{"formula": "Hf3ZnAl3Si2 (hafnium zinc aluminum silicide)", "sg": "P-62m", "xc": "mTASK", "average DOS within approximately ±0.2 eV of the Fermi level [states/eV per atom]": 0.460}
{"formula": "C5Mo2Si3", "sg": "R3m", "xc": "r2SCAN+D3(BJ)+SOC", "average DOS within approximately ±0.2 eV of the Fermi level [states/eV per atom]": 0.306}
{"formula": "ScIn3O6 (scandium indium oxide)", "sg": "R3", "xc": "PBEsol", "remark": "doubtful", "hole eff. mass (directional harmonic avg.) [m0]": 1.990}
{"formula": "Pt2Pd2Co3Ni", "sg": "C2/m", "xc": "PET-OMat-S (machine-learned potential)", "θD from elastic constants [K]": 362.8}
{"formula": "Ta2AuZn intermetallic", "sg": "P4/mmm", "xc": "PBEsol", "bulk modulus [GPa]": 194}
{"formula": "TiPdAu2 intermetallic", "sg": "Pmmn", "xc": "PBEsol", "bulk modulus [GPa]": 188}
{"formula": "CsSrAs", "sg": "P4/nmm", "xc": "PBEsol", "elastic modulus C13 [GPa]": 13.23, "elastic modulus C33 [GPa]": 33.07, "elastic modulus C44 [GPa]": 4.26, "VRH Poisson's ratio": 0.307, "polycrystalline longitudinal elastic wave velocity vl [km/s]": 2.698, "vt (polycrystal) [km/s]": 1.424}
{"formula": "TiAg2In intermetallic", "sg": "F-43m", "xc": "PBEsol+DMFT", "calculated band gap [eV]": 0.0}